Computed values

Formula  Symmetry  System  Functional  Result  experiment
LiMg2Pt intermetallic  Fm-3m  -1% biaxial strain in the (001) plane  GGA-PBEsol  frequency of the lowest Γ-point optical mode (negative values denote imaginary frequencies) 165.3 cm-1  -
MgZn4O5 (magnesium zinc oxide)  C2/m  +0.75% uniaxial strain along [001]  r2SCAN meta-GGA  theoretical bandgap energy 2.06 eV  Zn0.8Mg0.2O (alloy, wurtzite, P63mc): optical gap 3.75 eV (film, 300 K, nominal composition, Mg fraction 0.1725 by EDX, Tauc plot of absorption)